DFT results

crystal  symmetry  system  functional  remark  highest Γ-point phonon frequency [cm-1]
RbSc2Cl7  Cmmm  -3% biaxial strain in the (001) plane  r²SCAN+D3(BJ)  without LO-TO splitting  352
InScCu2O2Te2  P4mm  at 15 GPa  HSEsol  without LO-TO splitting  588
PtTi2  I4/mmm  -  PET-OMAD-S (machine-learned potential)  without LO-TO splitting  327
Au3Y4Zn  P4/mmm  -  r2SCAN  without LO-TO splitting  179